An arsenic dopant on a germanium site in GeSi7 in P2/c (sublattice concentration 1/4) was studied in DFT-r2SCAN, where its calculated widest gap near the Fermi level equals 0.695 eV and its calculated gap between filled and empty levels equals 0.000 eV.

Within PET-MAD-S 1.6 (machine-learned potential), Sr8Pd5Au in I-4 is found to have an elastic constant C44 of 10.71 GPa and a Poisson's ratio (Hill average) of 0.316.

Within DFT-HSE06, Co3YLa7 in P3 is found to have a density of states within about 0.4 eV of the Fermi level of 0.900 states/eV per atom.

A magnesium dopant on a gallium site (next to 1 As and 3 P) in Ga2In4P3As3 in Pm (sublattice concentration 1/4) was studied in PET-OMat-S (machine-learned potential), where its substitution energy equals -0.2 eV.

A neutral Bi vacancy in Ba2Bi in I4/mmm (30-atom cell, Bi-rich) was studied in MS-PBEl (remark: doubtful: it includes the strain energy of another functional's geometry), where its formation energy equals 3.2 eV.

A neutral gold vacancy in AuBa2O2I in R-3m (24 atoms/cell) was studied in r2SCAN+rVV10, where its net spin moment of the cell equals 1 μB and its largest spin moment on one atom equals 0.088 μB.

Within DFT-PBEsol, the (110) face of Zr4NO in I41md (thickness t = 8.0 Å) is found to have a mean distance to the nearest neighbour of 2.199 Å, a distance between the film's outermost nuclei of 6.924 Å and a shortest distance between two atoms of 2.113 Å.

Within DFT (LDA), a sheet of CoO8Cl2 in R-3 (2 layers) is found to have an electron affinity of 7.1 eV.

A silver dopant on a copper site in Cu4Nb5Si4 in I4/m (sublattice concentration 1/12) was studied in PET-OMat-S (machine-learned potential), where its substitution energy equals 0.9 eV.

Within rev-vdW-DF2, W2ReMo2S6Se4 in Cm is found to have a formation energy of -0.7 eV per atom.

Within r2SCAN+rVV10, Co2S25 in P1 (short dopant–dopant distance) is found to have a net spin moment of the cell of 2.001 μB and a largest spin moment on one atom of 1.886 μB.

A chlorine dopant on a selenium site (next to 1 Mg and 3 Zn) in ZnMgSe2 in P3m1 (sublattice concentration 1/18) was studied in PET-OMat-S+D3(BJ) (machine-learned potential), where its substitution energy equals 0.2 eV.

Within DFT-r2SCAN, In15GeN12As4 in Fmm2 is found to have a lattice constant a of 14.85 Å, a lattice constant b of 14.88 Å and a lattice constant c of 10.41 Å.

Within HISS, CrNbS5 in P21/m is found to have a calculated band gap of 0.0 eV.

The (10-10) face of layered MoLiO2 in R-3m (thickness t = 4.8 Å) was studied in DFT-HSE06, where its density of states within about 0.2 eV of the Fermi level equals 0.168 states/eV per atom.

Within DFT-r2SCAN, a nickel dopant on a silicon site in Ti10Ge3Si3 in P-62m (sublattice concentration 1/6) is found to have a density of states within about 0.4 eV of the Fermi level of 0.721 states/eV per atom.

Within DFT-PBEsol, a neutral Ba interstitial in BaCrP2O7 in P-1 (44-atom cell, from the pure elements) is found to have a formation energy of 2.7 eV.

A neutral antimony vacancy in Al3In3As4Sb2 in C222 (24 atoms/cell) was studied in DFT-HSE06, where its calculated widest gap near the Fermi level equals 0.426 eV and its calculated gap between filled and empty levels equals 0.000 eV.

As measured, ZnSe (F-43m) has a band gap of 2.6 eV (cubic). zinc-blende ZnSe in F-43m was studied in sX-LDA, where its calculated widest gap near the Fermi level equals 2.304 eV and its calculated gap between filled and empty levels equals 2.304 eV.

Within r2SCAN+SOC, a rhenium dopant on a molybdenum site (site 3 of 4) in Mo13Nb3 in Pm-3m (sublattice concentration 1/26) (remark: doubtful: it includes the strain energy of another functional's geometry) is found to have a substitution energy of -0.1 eV.

Within DFT-PBEsol, Ni2Pt3CoFe2 in Pmmm is found to have a density of states within about 0.4 eV of the Fermi level of 0.811 states/eV per atom, a spin polarisation near the Fermi level of -38.16 % and a largest spin moment on one atom of 3.031 μB.

Within DFT-r2SCAN, the (010) face of WCaBa2O6 in C2/m (thickness t = 11.8 Å) is found to have a surface energy of 1.1 J/m².

Within MS1, the (001) surface of TlHfS2Cl in P21/m (8.4 Å film) is found to have an ionization energy of 6.4 eV.

Within DFT-HSE06, a neutral rhodium vacancy in RhCdF6 in R-3 (32-site supercell, all Δμ = 0 relative to the elemental phases) (remark: doubtful: it includes the strain energy of another functional's geometry) is found to have a formation energy of 14.4 eV.

Within PET-OMat-S (machine-learned potential), neutral antisite silver on the platinum sublattice in AgPtY2 in P4/mmm (32-site supercell, all Δμ = 0 relative to the elemental phases) is found to have a formation energy of 1.7 eV.

Within DFT-HSE06, the (100) face of ZrPbO3 in P21/c (thickness t = 13.9 Å) is found to have a surface energy of 0.4 J/m².

Within DFT-r2SCAN, a gold dopant on a rhodium site in Al3GaRh4 in P4/mmm (sublattice concentration 1/16) is found to have a density of states within about 0.4 eV of the Fermi level of 0.425 states/eV per atom.

Bi3Y6TeSe2 in C2/m was studied in r2SCAN+SOC, where its density of states within about 0.4 eV of the Fermi level equals 0.421 states/eV per atom.

Within DFT-HSE06, the (110) face of Al2CuAg3 in P4mm (thickness t = 10.7 Å) (remark: doubtful: it includes the strain energy of another functional's geometry) is found to have a surface energy of 1.0 J/m².

Within r2SCAN+D3(BJ), a neutral oxygen vacancy (next to 2 Bi) in Bi4BaO6Cl2 in I4/mmm (26-site supercell, all Δμ = 0 relative to the elemental phases) is found to have a formation energy of 2.4 eV.

A neutral Fe-on-Hf antisite (next to 12 Fe, 3 Ga and 1 Hf) in Hf3Fe8Ga in Cm (36-atom cell, from the pure elements) was studied in vdW-DF2 (remark: doubtful: it includes the strain energy of another functional's geometry), where its formation energy equals 1.1 eV.

Within DFT-PBEsol, the (010) face of HgCuO2 in C2/m (thickness t = 4.5 Å) is found to have an electron affinity of 5.1 eV.